Hg₂Mg₄TeS₅ in P1, triclinic was studied in PET-OMAD-S (machine-learned potential), where its bulk modulus K equals 52 GPa.
HfTiIr2Ag2Ga2 in P-4m2 was studied in DFT-HSE06, where its N(E) within ~0.2 eV of EF equals 0.512 states/eV per atom.